First-principles data

[r2SCAN meta-GGA] Y₂Ni₂Ir₅ in R-3m: interband part of Im ε(ω) at a photon energy of 3 eV = 17, interband part of Im ε(ω) at a photon energy of 5 eV = 5.6
[r2SCAN meta-GGA] Zr₂PtBe₂ in P4/mbm: interband part of Im ε(ω) at a photon energy of 3 eV = 11, interband part of Im ε(ω) at a photon energy of 5 eV = 10
[r2SCAN+rVV10] SrZn₃Sb₃ in P6₃/m: interband part of Im ε(ω) at a photon energy of 0.5 eV = 19, interband part of Im ε(ω) at a photon energy of 0.75 eV = 11, interband part of Im ε(ω) at a photon energy of 1 eV = 8.1, interband part of Im ε(ω) at a photon energy of 1.25 eV = 9.6, interband part of Im ε(ω) at a photon energy of 1.5 eV = 7.2, interband part of Im ε(ω) at a photon energy of 2 eV = 3.2
[r2SCAN meta-GGA] L12 ZrAl3 in Pm-3m: interband part of Im ε(ω) at a photon energy of 3 eV = 16, interband part of Im ε(ω) at a photon energy of 5 eV = 14
[r2SCAN meta-GGA] LaNi₂P₂ in I4/mmm: interband part of Im ε(ω) at a photon energy of 0.5 eV = 78, interband part of Im ε(ω) at a photon energy of 0.75 eV = 44, interband part of Im ε(ω) at a photon energy of 1 eV = 30, interband part of Im ε(ω) at a photon energy of 1.25 eV = 15, interband part of Im ε(ω) at a photon energy of 1.5 eV = 11, interband part of Im ε(ω) at a photon energy of 2 eV = 8.9
[r2SCAN meta-GGA] LaAuZn2In in I-4m2: interband part of Im ε(ω) at a photon energy of 3 eV = 9.9, interband part of Im ε(ω) at a photon energy of 5 eV = 7.8
[r2SCAN meta-GGA] ScCuAl in Imma: interband part of Im ε(ω) at a photon energy of 3 eV = 9.2, interband part of Im ε(ω) at a photon energy of 5 eV = 11
[r2SCAN meta-GGA] SrPtP in P-6m2: interband part of Im ε(ω) at a photon energy of 0.5 eV = 0.00, interband part of Im ε(ω) at a photon energy of 0.75 eV = 0.04, interband part of Im ε(ω) at a photon energy of 1 eV = 0.20, interband part of Im ε(ω) at a photon energy of 1.25 eV = 16, interband part of Im ε(ω) at a photon energy of 1.5 eV = 28, interband part of Im ε(ω) at a photon energy of 2 eV = 6.1